Computed values

At the vdW-DF2 level, Cr₂O₃ (R3̄c, #167) shows a m_spin(Cr) of 2.30 μB. When Cr2O3 (R-3c) is measured, the ordered moment is 2.76 μB (corundum, for Cr).
According to DFT-HSE06, beta-Ga₂Se₃ has a theoretical energy gap of 2.11 eV. Experimentally, it has a band gap of 2.04 eV (β, 77 K, indirect, electroabsorption).
At the HSE06+D3 level, spinel CdCr₂S₄ (remark: D3 may have made this false) shows an a of 10.147 Å. In the lab, it shows a = 10.21 Å (spinel).
At the PET-OMat, Reuss's bound at 300 K, on a structure that the potential relaxed and DFT didn't level, hexagonal close-packed Y shows a bulk elastic modulus of 34 GPa. When it is measured, the bulk modulus is 41.6 GPa (hexagonal, single crystal, 75 K, Reuss value from single-crystal elastic constants).